{"formula": "ZnAuSrSi2", "sg": "I-4m2, tetragonal", "case": "(100) face, 6.4 Å thick film", "xc": "r2SCAN", "work function φ [eV]": 3.8}
{"formula": "Pu2Rh2In", "sg": "P4/mbm", "case": "(100) surface, 7.4 Å film", "xc": "LDA", "work function φ [eV]": 3.4}
{"formula": "AlCuPt2", "sg": "I4/mmm, tetragonal", "case": "(100) face, 9.9 Å thick film", "xc": "HSE06", "work function φ [eV]": 4.8}
{"formula": "Mg2PtSn", "sg": "P4/mmm", "case": "(110) surface, 4.4 Å film", "xc": "vdW-DF2", "remark": "doubtful", "work function φ [eV]": 4.2}